Simulation summary

Task: estimate the transition-state theory on RPBE//r²SCAN+rVV10 result for the etch step (*Si)2Si(OH)2 + H2O(g) → (*Si)Si(OH)3 + *SiH (H2O breaking the Si-Si back bond; once the site has reacted with 1 H2O) on H-terminated Si(111) (one H per surface Si atom) (1.15 nm² cell) (remark: r2SCAN+rVV10 missed its lab check on barriers).
Answer: log base 10 of the number of barrier crossings per second per open site from the gas at 25 °C and 1 Torr -21.5, log base 10 of the number of barrier crossings per second per open site from the gas at 250 °C and 1 Torr -11.8, log base 10 of the number of barrier crossings per second per open site from the gas at 600 °C and 1 Torr -6.5, log₁₀[k(25 °C)/s⁻¹] for reaction from the adsorbed complex -14.3 and log₁₀[k(250 °C)/s⁻¹] for reaction from the adsorbed complex -3.3